Computed values

1. ordered K₂Si₀.₅Ge₀.₅P₂ in I222: DFT-HSE06 calculated band gap E_g 1.8 eV
2. ordered Si₀.₅Sn₀.₅ in Imm2, uniaxial [001] strain of -4.5%, laterally clamped: DFT-PBEsol calculated band gap E_g 0.0 eV
3. vacancy-ordered double perovskite cesium hexachlorogermanate in Fm-3m: LDA (VWN) calculated band gap E_g 2.2 eV
4. Mo₂ReNbSe₈ in Pmm2, (010) in-plane biaxial strain of +3%: DFT-r2SCAN calculated band gap E_g 0.0 eV